Simulation summary

Crystal & Space group & Case & Method & Remark & Result \\
\hline
AuLaYZn & F-43m & - & SOGGA & - & near-Fermi-level density of states (DOS, window half-width ≈ 0.2 eV) 0.863 states/eV per atom; mean Fermi speed 3.984 10⁵ m/s; Hill shear modulus 24.59 GPa; Hill Young's modulus EH 66.23 GPa; stiffness matrix element C11 95.86 GPa; stiffness matrix element C12 59.97 GPa \\
ZrSHCl & R3m & -1.2% uniaxial strain along [1-100] & HSE06+D3(BJ) & - & calculated VBM–CBM gap 2.96 eV \\
PSe2Ti2 & C2/m & - & DFT-r2SCAN & - & near-Fermi-level density of states (DOS, window half-width ≈ 0.4 eV) 0.373 states/eV per atom \\
CaMg2Au2 & I4/mmm & - & DFT-r2SCAN & - & E_form -0.65 eV/atom \\
CsNiH & Cmcm & on the lattice of FrNiH & DFT-HSE06 & without LO-TO splitting & maximum zone-center phonon frequency (no LO-TO splitting) 1531 cm⁻¹ \\
CdGa2Se3Te & P1 & - & BEEF-vdW & - & atomic volume 29.2 Å³ per atom \\
CdLiO2Rb & P3m1 & - & MACE-MPA-0 (machine-learned potential) & - & atomic volume 16.3 Å³ per atom \\
C6Si5Sn & P3m1 & -0.8% (0001) biaxial strain & DFT-HSE06 & - & calculated VBM–CBM gap 1.49 eV \\
AuBa2 & P-3m1 & - & DFT-PBEsol & - & direction-averaged resistivity scaling figure of merit (ρ0λ) 25.00 10⁻¹⁶ Ω m²; basal-plane ρλ 25.80 10⁻¹⁶ Ω m²; product of resistivity and electron mean free path along the c direction 23.54 10⁻¹⁶ Ω m²; ν (Hill average) 0.298; longitudinal acoustic velocity (polycrystalline average) 1.969 km/s; aggregate shear-wave velocity VS 1.056 km/s \\
KInMoWO8 & P3m1 & - & PET-OMat-S (machine-learned potential) & - & atomic volume 18.9 Å³ per atom \\
MoAg & P21/m & - & DFT-PBEsol & without LO-TO splitting & maximum zone-center phonon frequency (no LO-TO splitting) 229 cm⁻¹ \\
In3Al2P3Sb2 & Imm2 & - & DFT-r2SCAN & - & E_form -0.37 eV/atom \\